DFT results

HSE06 run on Mo2Ta2W3 (C2/m, No. 12), neutral Ta vacancy, supercell size: 28 atoms finished: density of states N(E) averaged over approximately E_F ± 0.4 eV = 0.459 states/eV per atom
r²SCAN run on Si3C2Ge (Cm), (010) surface, 4.7 Å film finished: work function φ = 4.7 eV
HISS run on Fe2IrZr3 (P4/mmm, No. 123), (110)-oriented surface, 6.8 Å thick film finished: calculated energy band gap = 0.0 eV
LDA run on GaPdSc (Pnma, No. 62), (001)-oriented surface, 3.7 Å thick film finished: work function φ = 4.3 eV
r²SCAN run on 6H-silicon carbide, O replacing C (site 3 of 3), 1 in every 24 substituted (remark: doubtful: the cell, or its vacuum, may be too small for this result) finished: mean dopant-site bond length (CN = 4) = 2.145 Å
DD-RSH-CAM run on BaSiO3 (P212121), Ga substituting for Si, 1 in 8 finished: calculated E_gap (HOMO-LUMO) = 5.195 eV, total magnetic moment per cell = 1 μ_B, max. atomic spin moment m_s = 0.839 μ_B
PBEsol run on BaAu2Al3 (C2/m), (110) surface, 12.5 Å film finished: work function φ = 3.4 eV
LDA run on Si3Zr5 (Fmmm, No. 69), Ge replacing Si (9-fold site), 1 in every 12 substituted finished: density of states N(E) averaged over approximately E_F ± 0.4 eV = 0.960 states/eV per atom
r²SCAN run on CaPt4Al6 (P-6m2), Hg substituting for Al (5-fold site), 1 in 18 finished: density of states N(E) averaged over approximately E_F ± 0.4 eV = 0.330 states/eV per atom
LDA run on AlCuGa4Te8 (P-42m, No. 111), Si replacing Ga, 1 in every 8 substituted (remark: doubtful) finished: total magnetic moment per cell = 0.000 μ_B, max. atomic spin moment m_s = 0.000 μ_B
PBEsol run on Hf3Nb3SiSn (R-3, No. 148) finished: average volume per atom = 19 Å^3/atom
PET-OMat-S (machine-learned potential) run on Ni3Ti-type Pt3Ti, (0001)-oriented surface, 4.5 Å thick film finished: E_surf = 1.5 J m-2
PBEsol run on CuNb6P2 (P-62m, No. 189) finished: formation enthalpy = -0.5 eV atom⁻¹
PBEsol run on FeIr4P3Y2 (C222, No. 21), Ru replacing Ir (site 2 of 3), 1 in every 12 substituted finished: density of states N(E) averaged over approximately E_F ± 0.4 eV = 0.385 states/eV per atom, spin polarization ratio near the Fermi energy = 6.44 %, total magnetic moment per cell = 6.644 μ_B, max. atomic spin moment m_s = 2.203 μ_B
r2SCAN+rVV10 run on MnSe6Ti2 (C2/m, No. 12) finished: density of states N(E) averaged over approximately E_F ± 0.4 eV = 0.302 states/eV per atom, spin polarization ratio near the Fermi energy = 34.22 %, max. atomic spin moment m_s = 3.324 μ_B
HSEsol run on IrMo, (110) surface slab, approximately 10 Å thick, {100} in cubic notation, with cobalt replacing the outermost iridium (remark: doubtful) finished: max. atomic spin moment m_s = 2.014 μ_B
HSE06 run on Co2TaTi (P4/mmm, No. 123), (110)-oriented surface, 4.0 Å thick film finished: work function φ = 4.2 eV
LDA run on AlGaS3 (Cmc21, No. 36), nanosheet, 1 ML finished: m_e* = 0.33 m_e
PBEsol run on chalcopyrite silver aluminum disulfide, Ge replacing S, 1 in every 16 substituted finished: calculated largest E_g near the Fermi energy = 0.669 eV, calculated E_gap (HOMO-LUMO) = 0.397 eV; vs experimental value: undoped AgAlS2 (chalcopyrite, I-42d): band gap 3.13 eV
HSE06+D3 run on Li2TeI6 (R-3) finished: m_e* = 1.23 m_e
r²SCAN run on Sc3MnAl3Si2 (P-62m), (10-10) surface, 17.1 Å film (remark: not the ground state) finished: density of states N(E) averaged over approximately E_F ± 0.2 eV = 0.447 states/eV per atom, spin polarization ratio near the Fermi energy = -47.35 %, max. atomic spin moment m_s = 2.967 μ_B
PBEsol run on coldwellite (Ag2Pd3S), neutral Pd-on-S antisite defect, 24-atom supercell, referenced to the pure elements finished: defect formation energy = 2.5 eV
LDA run on zinc(II) sulfide (P3m1, No. 156) finished: calculated largest E_g near the Fermi energy = 1.863 eV, calculated E_gap (HOMO-LUMO) = 1.863 eV; vs experimental value: ZnS (cubic, F-43m): band gap 3.68 eV (298 K)
PBEsol run on ordered Ba2.5Sr0.5TaN3 (Amm2, No. 38) finished: hole eff. mass (directional harmonic avg.) = 1.227 m_e